Simulation summary

Rb4Zn7As7 (Cmcm) | r2SCAN+rVV10 | imaginary part of the dielectric constant due to interband transitions at 3 eV: 7.6 | imaginary part of the dielectric constant due to interband transitions at 5 eV: 11
CsK2BiI6 (#146) | r2SCAN+rVV10 | average Bader volume of Cs: 41.2 Å^3 | average Bader volume of K: 23.1 Å^3 | average Bader volume of Bi: 24.9 Å^3 | average Bader volume of I: 58.0 Å^3
iodide sodalite (Na4Al3Si3O12I) | r2SCAN shifted to the HSE06 gap | photon energy at which the direct absorption coefficient reaches 10 μm⁻¹: 6.76 eV | coefficient of direct absorption for 589 nm light: 0.00 per μm | ideal solar cell efficiency for a 0.5 μm thick absorber with direct absorption only: 0.0 %
Cs2Ni3PuF12 (#12) | r2SCAN+U | formation enthalpy: -2.9 eV/atom
Cs2HoNp3O12 (#166) | DFT (r2SCAN) | formation enthalpy: -3.0 eV/atom
Ba4LaPu3O12 (#229) | DFT (r2SCAN) | Fermi-level DOS including spin-orbit effects: 0.76 per eV per atom
ordered Ba0.25Sr0.75O (#221) | DFT (r2SCAN) | mean net atomic charge of Ba from Bader analysis: 1.44 e | mean net atomic charge of Sr from Bader analysis: 1.54 e | mean net atomic charge of O from Bader analysis: -1.52 e
Zr2MoNi (#123) | DFT (r2SCAN) | shear modulus: 43.4 GPa | modulus of elasticity in tension: 118 GPa | Poisson ratio: 0.37 | calculated density: 8.01 g/cm³ | bulk modulus under hydrostatic loading: 146 GPa | A_U: 0.58
PSe3Cl (#4) | r2SCAN+rVV10 | theoretical VBM–CBM gap: 1.9 eV
Fe5Ni7 (#12) | DFT (r2SCAN) | K_0: 195 GPa
LaRhAsO (P4/nmm) | DFT (r2SCAN) | unscreened Drude ħω_p: 3.23 eV | lowest bare plasma energy over all polarisations: 0.28 eV | energy of the lowest plasmon mode: 14.45 eV | total solar absorptance of an opaque surface: 62 % | visible transmittance T_vis at a film thickness of 10 nm: 37 % | hyperbolic bandwidth: 0.42 eV
HfPtAu (#129) | DFT (r2SCAN) | formation enthalpy: -1.0 eV/atom